Calculated properties

Compound  Case  Method  Remark  Quadrupole coupling C_Q of ⁶⁷Zn [MHz]
amorphous InGaZnO4 (cooled at 270 K/ps)  Zn atom (bonded to 4 O; 3.89 Å from the defect) at an O vacancy holding one H (charge +1; as H on metal; the missing O was bonded to 2 In, 1 Ga and 1 Zn; nearest metals Ga at 1.8 Å, In at 2.2 Å, In at 2.3 Å, Zn at 2.4 Å and In at 3.6 Å)  HSE06 on r²SCAN geometries  such values missed their lab check; a learned potential made the glass  27.7